Simulation summary

Compound & Space group & System & Method & Result \\
\hline
BaZnO₂ & No. 152 & - & DFT-HSE06 & magnetic moment 0.0 μB per atom \\
CaMgTe₂ & No. 166 & - & an optimally tuned hybrid with spin-orbit coupling & theoretical band gap 2.6 eV \\
TaCoNi₂ & No. 63 & - & DFT-r2SCAN & density 12.42 g/cm³; energy above competing phases 4 meV/atom; cohesive energy 5.76 eV/atom; states at Fermi level 0.42 per eV per atom \\
CaPbMgTe₃ & No. 12 & Hᵢ & r2SCAN, against HSE06's band edges & defect's donor level, below the conduction-band bottom 0.97 eV; defect's acceptor level, above the valence-band top 0.85 eV; defect's deepest level, from the nearer band edge 0.85 eV; formation energy of interstitial H⁺ at the valence-band top, from H2 gas 1.09 eV \\
Ta₃Ni₁₁Te₂ & No. 139 & - & DFT-r2SCAN & magnetic moment 0.0 μB per atom \\
Ti₁₃Se₁₀S₁₆ & No. 164 & - & r2SCAN+rVV10 & volume 20 Å³ per atom \\
RbCa₂Cl₅(001) slab & No. 12 & - & r2SCAN+rVV10 & surface energy 0.1 J/m² \\
LaPt₃(221) slab & No. 221 & - & DFT-r2SCAN & surface energy 1.0 J/m² \\
ThAgPO & No. 166 & elements: metals & DFT-r2SCAN & energy of the cheapest swap of two unlike atoms 3.78 eV \\
Al₂SnSe₄ & No. 15 & - & r2SCAN+rVV10 & volume 26 Å³ per atom \\
HgZn₄BeTe₆ & No. 21 & - & r2SCAN+rVV10 & shear modulus 25 GPa; Young's modulus 64 GPa \\
FeC₃ & No. 71 & - & a learned potential, on slabs that it relaxed and DFT didn't & mean surface energy of the equilibrium shape, from slabs that a learned potential relaxed and DFT didn't 1.78 J/m²; share of the equilibrium shape on its main form of face, from slabs that a learned potential relaxed and DFT didn't 35 %; flatness of the equilibrium shape, from slabs that a learned potential relaxed and DFT didn't 2.43; elongation of the equilibrium shape, from slabs that a learned potential relaxed and DFT didn't 1.68; sphericity of the equilibrium shape, from slabs that a learned potential relaxed and DFT didn't 0.74 \\
SrCu₂O₄ & No. 88 & ion: O, by: vacancy, directions: 3 & r2SCAN+U (on a learned potential's structures, which DFT didn't relax again where its forces were small, with any size correction from that potential's own relaxations) & migration barrier for O by vacancies in all three directions 1.51 eV \\
Li₂₄CuZn₇P₄(0001) slab & No. 156 & - & DFT-r2SCAN & adsorption energy of whole N2 in r2SCAN -0.84 eV \\
Ga₂Al₈As₅P₅ & No. 5 & - & DFT-HSE06 & theoretical band gap 1.9 eV \\
CsSc₁₈Te₂₁ & No. 189 & - & r2SCAN+rVV10 & shear modulus 17 GPa; Young's modulus 43 GPa \\
IrPd₃Sb₄ & No. 164 & - & DFT-r2SCAN & volume 20 Å³ per atom \\
TlFeO3 & Pnma & - & r2SCAN+U & bulk modulus 182 GPa \\
Ge₂ON₂(110) slab & No. 36 & - & r2SCAN+rVV10 & surface energy 1.6 J/m² \\
Sm₃Co₂Ge₃ & No. 63 & - & DFT-r2SCAN & density 8.12 g/cm³; energy above competing phases 45 meV/atom; states at Fermi level 0.33 per eV per atom \\
TlY₈Mn₇O₂₄ & No. 2 & - & r2SCAN+U & density 5.98 g/cm³; energy above competing phases 47 meV/atom \\
Y7Co8O24 & Cm & - & DFT-r2SCAN & bulk modulus 182 GPa \\
Sr₇Sn₂₃Sb₂O₃₂ & No. 1 & no spin & DFT-HSE06 & theoretical band gap 1.2 eV \\
ZnGeTe₂ & No. 156 & - & DD-RSH-CAM with spin-orbit coupling & theoretical excess of the least direct gap over the band gap by DD-RSH-CAM 0.07 eV \\